Calculated properties

* CCHCHCHC* → CCHCHCC* + H* on Ru(10-15): r2SCAN+rVV10//rev-vdW-DF2 (remark: not checked against measurements) reaction energy (each species adsorbed separately) 0.12 eV
* pristine W(110), reaction Hacac → acac* + H* (by O-H scission; Hacac = acetylacetone (enol)), 1.13 nm² cell: RPBE//r2SCAN+rVV10 (remark: not checked against measurements) reaction energy (from the separated reactants to the adsorbed products) -1.90 eV
* reaction Ti(C6H6)* → Ti(cyclo[CCHCHCHCHCH])* + H* on Al-terminated Al3Ti(110): optB88-vdW//rev-vdW-DF2 (remark: this method puts whole depositions too far uphill) reaction energy (each species adsorbed separately) 0.73 eV
* a-Si3N4 slab terminated by NH2 (4.3 nm⁻²) and NH (4.3 nm⁻²), reaction N-H* + Mo(cht)(CO)3 → N-Mo(CO)3(cht·H)* (Mo(cht)(CO)3 = tricarbonyl(cycloheptatriene)molybdenum), 1.16 nm² cell: HSE06-D3(BJ)//r2SCAN+rVV10 (remark: not checked against measurements; its edge-sharing tetrahedra may be unusually reactive; one patch of a glass that a learned potential made; the slab has a lower form) reaction energy (from the separated reactants to the adsorbed products) 0.19 eV